Calculated properties

At the HSE06 hybrid DFT level, a near-interface N_Si at a Si dangling-bond site (C_3 back-bonds) in the Al2O3 on 4H-SiC(0001) system (0.9 Å into the 4H-SiC from interface 1, the Si face, (0001), of 4H-SiC against Al2O3) (remark: one site in one model; this method missed its lab check) shows a Fermi-contact term A_iso for N-14, atom of highest spin density, q = +1 of 49.9 MHz. According to HSE06 hybrid DFT, N_O with added F near the a-Al2O3/a-InGaZnO4 interface (6.5 Å into the amorphous InGaZnO4 from interface 1) (remark: one site in one model; this method missed its lab check) has a Fermi-contact term A_iso for N-14, atom of highest spin density, q = +2 of 18.0 MHz. At the HSE06 hybrid DFT level, an Al vacancy near the interface of pseudomorphic Al0.5Ga0.5N on GaN(0001) (4.1 Å into the Al0.5Ga0.5N from interface 1, the Ga face, (0001), of GaN against Al0.5Ga0.5N, at a site bonded to 4 N) (remark: one site in one model; this method missed its lab check) shows a Fermi-contact term A_iso for N-14, atom of highest spin density, q = -1 of 17.0 MHz. According to HSE06 hybrid DFT, a Ga vacancy near the interface of SiO2 on GaN(1-100) (1.5 Å into the GaN from interface 2, at a site bonded to 4 N) (remark: one site in one model; this method missed its lab check) has a Fermi-contact term A_iso for N-14, atom of highest spin density, q = 0 of 11.5 MHz. According to HSE06 hybrid DFT, Se replacing a dangling-bond N atom whose three back-bonds go to Al, near the Al2O3/Al0.25Ga0.75N(0001) interface (1.3 Å into the Al0.25Ga0.75N from interface 2, the N face, (000-1), of Al0.25Ga0.75N against Al2O3) (remark: one site in one model; this method missed its lab check) has a Fermi-contact term A_iso for N-14, atom of highest spin density, q = +1 of 28.8 MHz. According to HSE06 hybrid DFT, an Al vacancy near the Si3N4/Al0.25Ga0.75N interface, polar faces of Al0.25Ga0.75N (5.8 Å into the Al0.25Ga0.75N from interface 1, the metal face, (0001), of Al0.25Ga0.75N against Si3N4, at a site bonded to 4 N) (remark: one site in one model; the defect moves or rebonds away from this site; this method missed its lab check) has a Fermi-contact term A_iso for N-14, atom of highest spin density, q = +4 of 28.0 MHz. At the HSE06 hybrid DFT level, an O vacancy with added NH near the interface of Al2SiO5 on GaN(0001) (0.8 Å into the amorphous Al2SiO5 from interface 1, the Ga face, (0001), of GaN against Al2SiO5) (remark: one site in one model; this method missed its lab check) shows a Fermi-contact term A_iso for N-14, atom of highest spin density, q = +1 of 31.0 MHz. At the HSE06 hybrid DFT level, N on O's site near the interface of SiO2 on the polar faces of Al0.25Ga0.75N (2.5 Å into the amorphous SiO2 from interface 2, the N face, (000-1), of Al0.25Ga0.75N against SiO2, at a site bonded to 2 Si) (remark: one site in one model; this method missed its lab check) shows a Fermi-contact term A_iso for N-14, atom of highest spin density, q = +2 of 42.5 MHz. At the HSE06 hybrid DFT level, an O vacancy with added N near the interface of amorphous HfO2 on amorphous SiO2 (2.0 Å into the amorphous HfO2 from interface 1) (remark: one site in one model; the passivant doesn't stay bonded at the defect; this method missed its lab check) shows a Fermi-contact term A_iso for N-14, atom of highest spin density, q = +4 of 17.1 MHz. At the HSE06 hybrid DFT level, nitrogen interstitial close to the amorphous SiO2/amorphous InGaZnO4 interface (1.8 Å into the amorphous InGaZnO4 from interface 2, bonded to 1 Ga + 2 O at charge +3, bonded to 1 In + 1 O + 1 Si + 1 Zn at charge -1) (remark: one site in one model; this method missed its lab check) shows a Fermi-contact term A_iso for N-14, atom of highest spin density, q = +1 of 26.6 MHz.